According to DFT-r2SCAN, the (100) surface of TiP2S6 [Fdd2] (ending in half a plane of S over S, P, half a plane of S and Ti, from the bulk band edges) has a conduction band minimum below the vacuum level of 4.67 eV.
At the r2SCAN+rVV10 with HSE06 band edges level, a Fe_Mg center in cubic ordered Mg0.125Cd0.875Te [F-43m] shows a 300 K emission peak width (FWHM) for capture of a CBM electron by the +1 charge state of 0.20 eV.
At the r2SCAN+rVV10 level, the rhombohedral ordered ZnTe0.25Se0.75 (11-20) surface [R3m] (Zn4TeSe3 termination above Zn4TeSe3, from the bulk band edges) shows a conduction band minimum below the vacuum level of 4.19 eV.
At the r2SCAN+rVV10 with HSE06 band edges level, Cu on Zn's site in ZnTe [P63mc] (site 2b at 1/3 2/3 0.12) (remark: further charges may be stable) shows an acceptor ionization energy (0/-) of 0.55 eV and a trap depth Ec − Et (0/-) of 1.78 eV. Measurements on ZnTe (F-43m) find a defect level above the valence band of 148 meV (for Cu, acceptor) and a defect level above the valence band of 0.15 eV (for Cu, acceptor, Cu on Zn site).
At the PBE0 level, the (Ba_Hf–Sc_Hf) defect complex in monoclinic HfO2 (remark: the host may rearrange around Ba_Hf–Sc_Hf(-1)) shows a metastable trap level Et − Ev (-/2-) of 2.51 eV.
According to r2SCAN with HSE06 band edges, a Sn_i center in pyrochlore Lu2Sn2O7 (remark: further charges may be stable) has a number of singly occupied orbitals in the +4 charge state of 0.00, a number of singly occupied orbitals in the +2 charge state of 0.00, a number of singly occupied orbitals in the +1 charge state of 1 and a number of singly occupied orbitals in the 0 charge state of 0.00.
According to DFT-r2SCAN, the orthorhombic KNb3O8 (100) surface [Cmcm] (KNb3O8 termination above KNb3O8) has a specific surface energy of 0.80 J m⁻².
According to DFT-HSE06, the (Se_Si–Cl_i) defect complex in diamond cubic Si [Fd-3m] (remark: shallow levels aren't counted) has a highest stable charge state of 1 e and a q_min (most negative stable charge) of 0 e.
At the r2SCAN with HSE06 band edges level, a V_Sn center in orthorhombic Ca2SnO4 [Imma] (in the growth regime where the defect forms most readily) (remark: further charges may be stable) shows a formation energy (charge -4, Fermi level at VBM) of 14.45 eV.
According to r2SCAN with HSE06 band edges, a Si_i center in 2H-SiC [P6_3mc] (in the growth regime where the defect forms most readily) has a formation energy (charge +4, Fermi level at VBM) of 4.07 eV, a formation energy (charge +3, Fermi level at VBM) of 4.21 eV, a formation energy (charge +2, Fermi level at VBM) of 5.21 eV, a formation energy (charge +1, Fermi level at VBM) of 8.00 eV, a formation energy (charge 0, Fermi level at VBM) of 10.16 eV and a formation energy (charge -1, Fermi level at VBM) of 13.46 eV.
According to r2SCAN+rVV10, the monoclinic C6H8KN5O2 (100) surface [C2/c] (H termination above H and H) has a calculated energy gap at the surface of 3.78 eV.
According to DFT-r2SCAN, the (011) surface of NbV2B4 [Immm] (ending in B over B and V) has a specific surface energy of 3.83 J m⁻².
According to DFT-r2SCAN, a V_Sr^0 center in cubic perovskite SrRuO3 (Sr-rich growth conditions) (remark: Another defect let the crystal relax to a form that is 22 meV per atom lower, so the crystal is unstable at 0 K, and these numbers are for the undistorted form) has an E_form of 5.81 eV.
According to DFT-HSE06, the monoclinic Na2LiAlF6 (001) surface [P2_1/c] (half a plane of Na termination above F, from the bulk band edges) has a valence band maximum below the vacuum level of 9.11 eV.
According to r2SCAN with HSE06 band edges, a V_Sb center in rhombohedral Ba2LaSbO6 [R-3] (remark: further charges may be stable) has a ZPL position for electron capture by a center of charge -1 of 3.25 eV, a dFC (electron capture, initial charge state -1) of 3.36 eV, a ⟨ħω⟩ (e⁻ capture, initial q = -1) of 32 meV and a classical barrier for electron capture by multiphonon emission at a center of charge -1 of 0.00 eV.
At the DFT-HSE06 level, a V_O center in monoclinic Pb2Ti3O8 [C2/m] (crystallographic position 8j, x/a = 0.09, y/b = 0.23, z/c = 0.89) (remark: further charges may be stable) shows a trap level Et − Ev (2+/+) of 2.40 eV, a trap depth Ec − Et (2+/+) of 0.41 eV, a trap level Et − Ev (+/0) of 2.71 eV and a donor ionization energy (+/0) of 0.11 eV.
According to r2SCAN with HSE06 band edges, Co on Sn's site in MgSnP2 [I-42d] has a number of singly occupied orbitals in the +1 charge state of 0.00, a number of singly occupied orbitals in the 0 charge state of 1 and a number of singly occupied orbitals in the -2 charge state of 3.
According to r2SCAN+U, a randomly mixed alloy of GdTi0.375V0.625O3 [Pnma] has an alloy formation energy relative to the end members of -10.3 meV/atom, an alloy interaction parameter of -0.219 eV per shared site, a net spin magnetic moment per atom of 1.07 Bohr magnetons per atom, a theoretical density of 7.26 g/cm^3 and a relative volume deviation from Vegard's law of 0.1 %.
According to r2SCAN+rVV10 with HSE06 band edges, a P_N center in triclinic C28H16Cu2FeN12 [P-1] (2i site, fractional coordinates 0.12, 0.09, 0.86, in equilibrium with the competing phases the host would decompose into) has a formation energy for EF in the middle of the band gap of 2.31 eV.
According to DFT-r2SCAN, the orthorhombic Ho2Ni2In (110) surface [Cmmm] (Ho termination above Ni) has a mean tensile surface stress (τ11 + τ22)/2 of 1.5 N/m.
According to r2SCAN+U, the (111) surface of SrV4O9 [P4/n] (ending in O (out of VO2) over O (out of VO2), VO (out of VO2), O, VO (out of VO2) and O) has a specific surface energy of 0.82 J m⁻².
At the DFT-r2SCAN level, the monoclinic Hf2Nb2C3 (100) surface [C2/m] (Hf termination above Nb) shows a WF of 4.63 eV.
According to DFT-HSE06, a F_Se center in monoclinic CsGaSe3 [P2_1/c] (on the 4e position, fractional coordinates 0.5, 0.67, 0.69) has a trap level Et − Ev (+/-) of 1.31 eV and a trap depth Ec − Et (+/-) of 1.42 eV.
According to r2SCAN with HSE06 band edges, a N_O center in orthorhombic KNa2BO3 [Pmmn] (4f position, fractional coordinates 0.54, 0.25, 0.66) has a number of singly occupied orbitals in the +1 charge state of 0.00, a number of singly occupied orbitals in the 0 charge state of 1 and a number of singly occupied orbitals in the -1 charge state of 0.00.